{"formula": "NaO₂Br", "sg": "P2₁/c, #14", "case": "neutral O monovacancy (V_O) (4-fold site), 32-atom cell", "xc": "r2SCAN", "mean outward relaxation of the nearest neighbours around the defect [angstrom]": -0.251, "displacement d_max of the most displaced host atom [angstrom]": 0.423}
{"formula": "Sc₂CrH₆(111) surface", "sg": "Fm-3m, #225", "case": "7.5 Å film", "xc": "HSE06", "calculated E_g^dir [eV]": 1.688}
{"formula": "Mg3La4", "sg": "Cmmm", "xc": "HSE06", "DOS within ~0.4 eV of E_F [states/eV per atom]": 1.156}
{"formula": "Ni₄Zn₃Ge", "sg": "I4/mmm, #139", "xc": "MACE-MPA-0 (machine-learned potential)", "incompressibility [GPa]": 146}
{"formula": "Y₄Bi₃", "sg": "I-43d, #220", "case": "neutral Bi self-interstitial (Biᵢ), 28-atom cell", "xc": "r2SCAN", "displacement d_max of the most displaced host atom [angstrom]": 1.369}
{"formula": "RbLiPbCl₆(11-20) surface", "sg": "P312, #149", "case": "6.6 Å film", "xc": "HSEsol", "IP [eV]": 8.55}
{"formula": "ScSbSe2Te", "sg": "Cm", "case": "sheet, 2 layers", "xc": "HSE06+D3", "mean nearest-neighbour (NN) spacing [angstrom]": 2.736, "thickness between the outermost atoms [angstrom]": 16.86, "mean interlayer d-spacing [angstrom]": 9.955}
{"formula": "Sc₃CoAu₂", "sg": "P4/mmm, #123", "xc": "PET-OMat-S (machine-learned potential)", "modulus of rigidity (Hill average) [GPa]": 40.98, "modulus of elasticity (Hill average) [GPa]": 109.2, "second-order elastic constant C11 [GPa]": 150.2, "second-order elastic constant C12 [GPa]": 84.27, "second-order elastic constant C13 [GPa]": 88.66, "second-order elastic constant C33 [GPa]": 149.6}
{"formula": "ordered In₁.₅Ga₀.₅S₂Te", "sg": "Cm, #8", "case": "N replacing S (N_S) (site 4 of 4), 1 in 12", "xc": "EV93", "DOS within ~0.4 eV of E_F [states/eV per atom]": 0.149}
{"formula": "MgSnSb₂(110) surface", "sg": "I-42d, #122", "case": "4.6 Å film", "xc": "r2SCAN", "calculated E_g^dir [eV]": 1.115}
{"formula": "GeO₂(100) surface", "sg": "C2/m, #12", "case": "13.7 Å film", "xc": "SCAN+rVV10", "remark": "doubtful: it includes the strain energy of another functional's geometry", "surface formation energy [J/m2]": 1.09}
{"formula": "ordered InP₀.₇₅Sb₀.₂₅", "sg": "Amm2, #38", "case": "Te replacing Sb (Te_Sb), 1 in 4", "xc": "r2SCAN+rVV10", "remark": "doubtful: it includes the strain energy of another functional's geometry", "ΔE_sub [eV]": 0.23}
{"formula": "ScIr₂Ga₄", "sg": "R-3m, #166", "case": "Sn replacing Ga (Sn_Ga) (10-fold site), 1 in 16", "xc": "rev-vdW-DF2", "DOS within ~0.4 eV of E_F [states/eV per atom]": 0.450}
{"formula": "Ge₅Se₆", "sg": "C2/m, #12", "xc": "r2SCAN", "remark": "doubtful: it includes the strain energy of another functional's geometry", "heat of formation [eV/atom]": -0.14}
{"formula": "Zr2Sn", "sg": "I4/mcm", "case": "neutral B interstitial, 24-atom cell", "xc": "HSE06", "DOS within ~0.4 eV of E_F [states/eV per atom]": 0.428}
{"formula": "ordered In₀.₇₅Ga₀.₂₅As₀.₇₅Sb₀.₂₅", "sg": "Pmm2, #25", "case": "neutral In monovacancy (V_In) (next to 3 As and 1 Sb), 32-atom cell, from the pure elements", "xc": "BLYP", "remark": "doubtful: it includes the strain energy of another functional's geometry", "energy of formation [eV]": 0.86}